Calculated properties

compound; system; theory; remark; result
clean TiN(100); "reaction [C6H6N]* + MoOCl4 → Cl* + [C6H6N]MoOCl3 at a full inhibitor layer of aniline (bound by aniline → C6H6N* + ½ H2; 4.5 per nm²), A = 1.78 nm² per cell"; optB88-vdW//r²SCAN+rVV10; "not checked against measurements; an unconfirmed saddle; other bonds change too"; ΔE‡ relative to the separated reactants -0.40 eV
ZrBr₄ on the (101) face of low-cristobalite SiO₂ bearing 4.9 single silanol groups per nm²; molecularly adsorbed at 0.61 per nm²; r²SCAN+rVV10; -; "energy cost of deforming the surface to its adsorbed geometry 0.54 eV; deformation energy of the adsorbate 1.10 eV; adsorbate-slab interaction energy, excluding deformation energies -2.74 eV; E_ads,nl (nonlocal dispersion part of the adsorption energy) -0.50 eV; change in zero-point vibrational energy on adsorption 0.02 eV; harmonic wavenumber of the highest-frequency adsorbate mode 297 cm⁻¹"